First-principles data

compound	space group	case	theory	remark	result
3C-SiC	F-43m	W on Si's site, charge +2, no free-carrier scattering, 1e20 defects/cm³	HSE06 (partly with r2SCAN force constants) + T-matrix and Boltzmann transport	the same calculation in r2SCAN missed its lab check on dopants that give free carriers; the defect's scattering is probably a little low; from a small supercell, whose images affect the defect strongly	reduction of the lattice thermal conductivity at 300 K 71 %; added thermal resistivity at 300 K 4.5 m K/kW
Si	-	oxygen on a lattice site (O_Si), neutral, O relaxed off the site, like an interstitial beside a vacancy, 1e20 defects/cm³	HSE06 (partly with r2SCAN force constants) + T-matrix and Boltzmann transport	the same calculation in r2SCAN missed its lab check; from a small supercell, whose images affect the defect strongly	reduction of the lattice thermal conductivity at 300 K 70 %; added thermal resistivity at 300 K 13 m K/kW
cubic BAs	No. 216	chlorine-on-arsenic substitution (Cl_As), neutral, 2 unpaired electrons, 1e20 defects/cm³	r2SCAN + T-matrix and Boltzmann transport	this method missed its lab check; leaves out scattering by the defect's spin or reorientation	reduction of the lattice thermal conductivity at 300 K 91 %; added thermal resistivity at 300 K 6.8 m K/kW
zinc-blende BP	No. 216	tantalum-on-boron substitution (Ta_B), charge +2, Ta relaxed off the site, no free-carrier scattering, 1e20 defects/cm³	r2SCAN + T-matrix and Boltzmann transport	this method missed its lab check on dopants that give free carriers	reduction of the lattice thermal conductivity at 300 K 79 %; added thermal resistivity at 300 K 8.2 m K/kW
sapphire (Al2O3)	-	arsenic interstitial defect (As_i), charge +3, no free-carrier scattering, 1e20 defects/cm³, averaged over directions	HSE06 (partly with r2SCAN force constants) + T-matrix and Boltzmann transport	the same calculation in r2SCAN missed its lab check on dopants that give free carriers; the defect's scattering is probably a little low	reduction of the lattice thermal conductivity at 300 K 34 %; added thermal resistivity at 300 K 14 m K/kW
AlN	-	yttrium-on-aluminum substitution (Y_Al), neutral, 1e20 defects/cm³, averaged over directions	HSE06 (partly with r2SCAN force constants) + T-matrix and Boltzmann transport	the same calculation in r2SCAN missed its lab check	reduction of the lattice thermal conductivity at 300 K 61 %; added thermal resistivity at 300 K 4.6 m K/kW
zinc-blende AlAs	F-43m	H on As's site, neutral, H relaxed off the site, like an interstitial beside a vacancy, 1e20 defects/cm³	HSE06 (partly with r2SCAN force constants) + T-matrix and Boltzmann transport	the same calculation in r2SCAN missed its lab check	reduction of the lattice thermal conductivity at 300 K 72 %; added thermal resistivity at 300 K 26 m K/kW
C	Fd-3m	Sb on C's site, neutral, 1 unpaired electron, 1e20 defects/cm³	r2SCAN + T-matrix and Boltzmann transport	this method missed its lab check; leaves out scattering by the defect's spin or reorientation; rough, as its electronic state depends on the k-points; the force constants are rough; sensitive to a small gap between the defect's levels	reduction of the lattice thermal conductivity at 300 K 83 %; added thermal resistivity at 300 K 2.1 m K/kW
zinc-blende GaAs	F-43m	Gd on Ga's site, neutral, 1e20 defects/cm³	PBEsol (partly with r2SCAN force constants) + T-matrix and Boltzmann transport	the same calculation in r2SCAN missed its lab check; from a small supercell, whose images affect the defect strongly	reduction of the lattice thermal conductivity at 300 K 55 %; added thermal resistivity at 300 K 34 m K/kW
ZnO	-	carbon-on-zinc substitution (C_Zn), charge +2, C relaxed off the site, no free-carrier scattering, 1e20 defects/cm³, averaged over directions	HSE06 (partly with r2SCAN force constants) + T-matrix and Boltzmann transport	the same calculation in r2SCAN missed its lab check on dopants that give free carriers; the defect's scattering is probably a little low; rough, as an atom is too loosely held to be harmonic	reduction of the lattice thermal conductivity at 300 K 69 %; added thermal resistivity at 300 K 41 m K/kW
beta-Ga2O3	C2/m	Cr on Ga's site, octahedral Ga site, neutral, 3 unpaired electrons, 1e20 defects/cm³, averaged over directions	HSE06 (partly with r2SCAN force constants) + T-matrix and Boltzmann transport	the same calculation in r2SCAN missed its lab check; leaves out scattering by the defect's spin or reorientation; probably a little high, from the phonon mesh	reduction of the lattice thermal conductivity at 300 K 2.3 %; added thermal resistivity at 300 K 1.5 m K/kW
BN	F-43m	interstitial H, charge +1, no free-carrier scattering, 1e20 defects/cm³	PBEsol (partly with r2SCAN force constants) + T-matrix and Boltzmann transport	the same calculation in r2SCAN missed its lab check on dopants that give free carriers; the defect's scattering is probably a little low; from a small supercell, whose images affect the defect strongly; rough, as an atom is too loosely held to be harmonic	reduction of the lattice thermal conductivity at 300 K 46 %; added thermal resistivity at 300 K 0.98 m K/kW
zinc-blende Ge0.5Si0.5	No. 216	nitrogen-on-germanium substitution (N_Ge), ordered model, neutral, 1 unpaired electron, N relaxed off the site, 1e20 defects/cm³	r2SCAN + T-matrix and Boltzmann transport	this method missed its lab check; leaves out scattering by the defect's spin or reorientation; the real, disordered material conducts heat much less well	reduction of the lattice thermal conductivity at 300 K 63 %; added thermal resistivity at 300 K 14 m K/kW
monoclinic HfO2	-	titanium-on-hafnium substitution (Ti_Hf), neutral, 1e20 defects/cm³, averaged over directions	HSE06 (partly with r2SCAN force constants) + T-matrix and Boltzmann transport	the same calculation in r2SCAN missed its lab check; the host's anharmonic force constants fit less well than usual	reduction of the lattice thermal conductivity at 300 K 7.4 %; added thermal resistivity at 300 K 6.2 m K/kW
zinc-blende AlP	-	antimony-on-aluminum substitution (Sb_Al), charge +2, no free-carrier scattering, 1e20 defects/cm³	PBEsol (partly with r2SCAN force constants) + T-matrix and Boltzmann transport	the same calculation in r2SCAN missed its lab check on dopants that give free carriers; the defect's scattering is probably a little low	reduction of the lattice thermal conductivity at 300 K 56 %; added thermal resistivity at 300 K 16 m K/kW
GaP	-	silicon-on-phosphorus substitution (Si_P), charge -1, no free-carrier scattering, 1e20 defects/cm³	PBEsol (partly with r2SCAN force constants) + T-matrix and Boltzmann transport	the same calculation in r2SCAN missed its lab check on dopants that give free carriers; the defect's scattering is probably a little low	reduction of the lattice thermal conductivity at 300 K 17 %; added thermal resistivity at 300 K 2.2 m K/kW
ZnInGaO4	R3m	Ta on Ga's site, ordered model, charge +2, no free-carrier scattering, 1e20 defects/cm³, averaged over directions	r2SCAN + T-matrix and Boltzmann transport	this method missed its lab check on dopants that give free carriers; the defect's scattering is probably a little low; the real, disordered material conducts heat much less well; probably a little high, from the phonon mesh	reduction of the lattice thermal conductivity at 300 K 19 %; added thermal resistivity at 300 K 9.8 m K/kW
MgO	Fm-3m	Bi on Mg's site, charge +1, no free-carrier scattering, 1e20 defects/cm³	HSE06 (partly with r2SCAN force constants) + T-matrix and Boltzmann transport	the same calculation in r2SCAN missed its lab check on dopants that give free carriers; the defect's scattering is probably a little low	reduction of the lattice thermal conductivity at 300 K 40 %; added thermal resistivity at 300 K 12 m K/kW
zinc-blende GaSb	F-43m	Zn on Ga's site, charge -1, no free-carrier scattering, 1e20 defects/cm³	HSE06 (partly with r2SCAN force constants) + T-matrix and Boltzmann transport	the same calculation in r2SCAN missed its lab check on dopants that give free carriers; the defect's scattering is probably a little low	reduction of the lattice thermal conductivity at 300 K 12 %; added thermal resistivity at 300 K 3.2 m K/kW
bixbyite In2O3	Ia-3	interstitial Al, charge +3, no free-carrier scattering, 1e20 defects/cm³	HSE06 (partly with r2SCAN force constants) + T-matrix and Boltzmann transport	the same calculation in r2SCAN missed its lab check on dopants that give free carriers; the defect's scattering is probably a little low	reduction of the lattice thermal conductivity at 300 K 34 %; added thermal resistivity at 300 K 40 m K/kW
wurtzite BeO	P63mc	interstitial H, charge +1, no free-carrier scattering, 1e20 defects/cm³, averaged over directions	r2SCAN + T-matrix and Boltzmann transport	this method missed its lab check on dopants that give free carriers; the defect's scattering is probably a little low; rough, as an atom is too loosely held to be harmonic	reduction of the lattice thermal conductivity at 300 K 53 %; added thermal resistivity at 300 K 3.2 m K/kW
rutile GeO2	No. 136	gallium-on-germanium substitution (Ga_Ge), charge -1, no free-carrier scattering, 1e20 defects/cm³, averaged over directions	PBEsol (partly with r2SCAN force constants) + T-matrix and Boltzmann transport	the same calculation in r2SCAN missed its lab check on dopants that give free carriers; the defect's scattering is probably a little low	reduction of the lattice thermal conductivity at 300 K 3.8 %; added thermal resistivity at 300 K 0.87 m K/kW
InAs	-	selenium-on-arsenic substitution (Se_As), charge +1, no free-carrier scattering, 1e20 defects/cm³	r2SCAN + T-matrix and Boltzmann transport	this method missed its lab check on dopants that give free carriers; the defect's scattering is probably a little low; the host's gap nearly or wholly closes in this functional	reduction of the lattice thermal conductivity at 300 K 14 %; added thermal resistivity at 300 K 6.6 m K/kW
InN	-	gallium-on-indium substitution (Ga_In), neutral, 1e20 defects/cm³, averaged over directions	r2SCAN + T-matrix and Boltzmann transport	this method missed its lab check	reduction of the lattice thermal conductivity at 300 K 36 %; added thermal resistivity at 300 K 4.7 m K/kW
InP	-	silicon-on-phosphorus substitution (Si_P), charge -1, no free-carrier scattering, 1e20 defects/cm³	HSE06 (partly with r2SCAN force constants) + T-matrix and Boltzmann transport	the same calculation in r2SCAN missed its lab check on dopants that give free carriers; the defect's scattering is probably a little low; the change in the bonds probably reaches beyond the atoms calculated	reduction of the lattice thermal conductivity at 300 K 22 %; added thermal resistivity at 300 K 4.0 m K/kW
AlSb	-	nitrogen-on-antimony substitution (N_Sb), neutral, 1e20 defects/cm³	PBEsol (partly with r2SCAN force constants) + T-matrix and Boltzmann transport	the same calculation in r2SCAN missed its lab check	reduction of the lattice thermal conductivity at 300 K 47 %; added thermal resistivity at 300 K 22 m K/kW
beta-Si3N4	-	gallium-on-silicon substitution (Ga_Si), charge -1, no free-carrier scattering, 1e20 defects/cm³, averaged over directions	HSE06 (partly with r2SCAN force constants) + T-matrix and Boltzmann transport	the same calculation in r2SCAN missed its lab check on dopants that give free carriers; the defect's scattering is probably a little low; this method makes the pure crystal's conductivity far too high; a defect's relative effect may be much too large	reduction of the lattice thermal conductivity at 300 K 54 %